Calculated properties

Within PBEsol, neutral interstitial W (W$_{i}$) in WSn$_3$S$_5$Se$_3$ in Cm (24-atom supercell) is found to have a density of states within about 0.4 eV of the Fermi level of 0.321 states/eV per atom.
Within r2SCAN, a film with its surfaces parallel to the (100) planes of Ni-Au-In compound NiAu$_2$In (thickness ≈ 8 Å, indexed as {110} in the underlying tetragonal cell) is found to have a work function of 4.71 eV.
Within PBEsol, a Sb substitutional on Sn (Sb$_{Sn}$) in Ti-Sn compound Ti$_2$Sn in P6$_3$/mmc (dopant: Sb, 25%) is found to have a density of states within about 0.4 eV of the Fermi level of 0.986 states/eV per atom.
Within LDA, a neutral Te antisite on the In site (Te$_{In}$) in indium bismuth telluride (InBi$_2$Te$_4$) in R-3m (pure-element reservoirs, 28-atom supercell) (remark: doubtful: it includes the strain energy of another functional's geometry) is found to have a formation energy of 1.25 eV.
Within TASK, the (110) surface of ZrAu2Ga in Fm-3m (11.6 Å film) is found to have a work function of 4.18 eV.
An In substitutional on Sn (In$_{Sn}$) in NbSnS$_2$Se$_2$ in P-3m1 (1 out of 4) was studied in r2SCAN+rVV10, where its substitution energy equals -0.07 eV.
Within SevenNet-0 (machine-learned potential), the Ba-Mn-Al compound BaMn$_2$Al$_9$ in P6/mmm is found to have an elastic constant C44 of 30.34 GPa and a Poisson's ratio (Hill average) of 0.361.
Ag$_2$CdGeSe$_2$Te$_2$ in Fmm2 was studied in HISS+SOC, where its calculated smallest direct gap equals 0.622 eV.